Calculated properties

When TiNi$_4$Ga$_3$ (R$\bar{3}$m) is calculated with r2SCAN, the rigidity modulus is 47 GPa and the elastic modulus (E) is 129 GPa.
When GdAgMg$_8$Hg$_{22}$Te$_{32}$ (P$\bar{4}$2m) is calculated with r2SCAN+rVV10, the rigidity modulus is 12 GPa and the elastic modulus (E) is 33 GPa.